Simulation summary

Q: What does DFT-r2SCAN give for an isolated sheet of TiSSe (remark: doubtful)?
A: The WF is 5.45 eV.

Q: What does DFT-PBE give for an isolated sheet of ZrSnS₂Se₂ (biaxially strained in plane by -1%) (remark: doubtful)?
A: The WF is 6.14 eV.

Q: What does DFT-HSE06 give for a sheet of AsTaSe4 (remark: doubtful)?
A: The WF is 5.33 eV.

Task: estimate the DFT-PBEsol result for a sheet of TiOBr.
Answer: WF 4.82 eV

Q: What does DFT-r2SCAN give for an isolated sheet of WSeTe (in the ZrSeTe lattice) (remark: doubtful)?
A: The WF is 5.22 eV.

Q: What does DFT-PBEsol give for an isolated sheet of ReSeTe (remark: doubtful)?
A: The WF is 3.49 eV.

Q: What does DFT-PBEsol give for an isolated sheet of ZrPbPBr?
A: The WF is 4.25 eV.

Task: estimate the DFT-PBEsol result for an isolated sheet of titanium vanadium sulfide TiVS₄.
Answer: WF 5.61 eV

Task: estimate the DFT (LDA) result for an isolated sheet of niobium telluride NbTe₂.
Answer: WF 5.25 eV

Task: estimate the PBE+D3(BJ) result for an isolated sheet of Ga₆SSe₂Te₆ (remark: doubtful).
Answer: WF 4.92 eV

Q: What does DFT-PBEsol give for an isolated sheet of tungsten telluride WTe₂ (ΔL/L0 = +3% along the in-plane direction orthogonal to a shortest lattice vector, other dimensions clamped)?
A: The WF is 4.44 eV.

Q: What does DFT-PBE give for an isolated sheet of ReSSe (remark: doubtful)?
A: The WF is 4.03 eV.

Task: estimate the DFT-PBEsol result for an isolated sheet of zirconium tin selenide ZrSnSe₄ (biaxially strained in plane by +0.75%).
Answer: WF 6.03 eV

Q: What does AM05 give for an isolated sheet of Ta₂GeO₂?
A: The WF is 5.04 eV.

Q: What does RPBE give for a sheet of HfWS2Se2 (on the lattice of HfZrS2Se2)?
A: The WF is 5.09 eV.

Task: estimate the DFT-PBEsol result for an isolated sheet of vanadium tin sulfide VSnS₄ (in the VSnSe₄ lattice).
Answer: WF 6.10 eV